optB88-vdW//rev-vdW-DF2 predicts that MoCl₄ on Si-precovered Mo(321) (5.4 Si/nm²) (supercell area of 1.11 nm²) (remark: the same calculation in rev-vdW-DF2 missed its lab check on clean surfaces; it may split as it lands; an adsorbed state may be short-lived) has a change in adsorption energy from the clean surface (positive if weaker) of 2.20 eV.
rev-vdW-DF2 predicts that adsorbed HCOO on chd-precovered (1.3 nm⁻²) Ru(0001) (1.59 nm² cell, chd: 1,3-cyclohexadiene) (remark: this method missed its lab check on clean surfaces; the search may have missed a lower arrangement of the layer; the clean surface's cell may differ in width) has a change in adsorption energy from the clean surface (positive if weaker) of -0.07 eV.